First-principles data

r2SCAN predicts that HfRh6Al5 (Cmmm) (remark: metallic, and in good metals electrons carry most of the heat) has a bulk over shear modulus of 2.66, a longitudinal sound speed of 5.82 km/s, a transverse sound speed of 2.91 km/s, a mean sound speed of 3.26 km/s, a Debye temperature of 404 K and a minimum lattice thermal conductivity of 1.1 W/(m K).
r2SCAN predicts that tetragonal Sc4ZrAg3 (P4/mmm, no. 123) (remark: metallic, and in good metals electrons carry most of the heat) has a bulk over shear modulus of 3.33, a longitudinal sound speed of 4.23 km/s, a transverse sound speed of 1.96 km/s, a mean sound speed of 2.21 km/s, a Debye temperature of 238 K and a minimum lattice thermal conductivity of 0.60 W/(m K).
r2SCAN predicts that NdCoC2 (Cc) (remark: metallic, and in good metals electrons carry most of the heat) has a bulk over shear modulus of 1.91, a longitudinal sound speed of 6.28 km/s, a transverse sound speed of 3.49 km/s, a mean sound speed of 3.88 km/s, a Debye temperature of 493 K and a minimum lattice thermal conductivity of 1.3 W/(m K).
r2SCAN predicts that tetragonal MgRh2Ga (P4/mmm, no. 123) (remark: metallic, and in good metals electrons carry most of the heat) has a bulk over shear modulus of 1.81, a longitudinal sound speed of 5.64 km/s, a transverse sound speed of 3.19 km/s, a mean sound speed of 3.54 km/s, a Debye temperature of 437 K and a minimum lattice thermal conductivity of 1.1 W/(m K).
r2SCAN+rVV10 predicts that RbK2InBr4 (P2/m) has a bulk over shear modulus of 2.37, a longitudinal sound speed of 2.88 km/s, a transverse sound speed of 1.49 km/s, a mean sound speed of 1.67 km/s, a Debye temperature of 150 K and a minimum lattice thermal conductivity of 0.30 W/(m K).
r2SCAN gives trigonal Sc9Ga3O2 (P-3m1, no. 164) (remark: metallic, and in good metals electrons carry most of the heat) a bulk over shear modulus of 1.61, a longitudinal sound speed of 6.32 km/s, a transverse sound speed of 3.69 km/s, a mean sound speed of 4.09 km/s, a Debye temperature of 467 K and a minimum lattice thermal conductivity of 1.1 W/(m K).
r2SCAN predicts that orthorhombic HfZr2Rh2PdAl3 (Amm2, no. 38) (remark: metallic, and in good metals electrons carry most of the heat) has a bulk over shear modulus of 2.75, a longitudinal sound speed of 5.38 km/s, a transverse sound speed of 2.66 km/s, a mean sound speed of 2.99 km/s, a Debye temperature of 344 K and a minimum lattice thermal conductivity of 0.89 W/(m K).
r2SCAN+rVV10 predicts that rhombohedral La8SiTe4S3 (R-3m, no. 166) (remark: metallic, and in good metals electrons carry most of the heat) has a bulk over shear modulus of 1.84, a longitudinal sound speed of 4.39 km/s, a transverse sound speed of 2.47 km/s, a mean sound speed of 2.75 km/s, a Debye temperature of 263 K and a minimum lattice thermal conductivity of 0.54 W/(m K).
r2SCAN+rVV10 gives triclinic C4H12O10Sr (P-1, no. 2) a bulk over shear modulus of 3.21, a longitudinal sound speed of 4.61 km/s, a transverse sound speed of 2.16 km/s, a mean sound speed of 2.43 km/s, a Debye temperature of 348 K and a minimum lattice thermal conductivity of 1.1 W/(m K).
r2SCAN+rVV10 gives monoclinic RbKFe2S4 (C2, no. 5) a bulk over shear modulus of 2.05, a longitudinal sound speed of 3.56 km/s, a transverse sound speed of 1.94 km/s, a mean sound speed of 2.16 km/s, a Debye temperature of 219 K and a minimum lattice thermal conductivity of 0.48 W/(m K).
r2SCAN gives tetragonal La2Pt4GaSi3 (P-4m2, no. 115) (remark: metallic, and in good metals electrons carry most of the heat) a bulk over shear modulus of 3.08, a longitudinal sound speed of 4.43 km/s, a transverse sound speed of 2.11 km/s, a mean sound speed of 2.37 km/s, a Debye temperature of 267 K and a minimum lattice thermal conductivity of 0.69 W/(m K).
r2SCAN gives monoclinic Sr2Ag (C2/m, no. 12) (remark: metallic, and in good metals electrons carry most of the heat) a bulk over shear modulus of 1.93, a longitudinal sound speed of 2.85 km/s, a transverse sound speed of 1.58 km/s, a mean sound speed of 1.76 km/s, a Debye temperature of 153 K and a minimum lattice thermal conductivity of 0.29 W/(m K).